DFT results

| Compound | Symmetry | Functional | Result |
|---|---|---|---|
| Ni3Sn-type InTi<sub>3</sub> | - | LAK | heat of formation -0.13 eV/atom |
| BaTeH<sub>6</sub> | C2 | DFT-PBEsol | theoretical E<sub>gap</sub> 1.10 eV |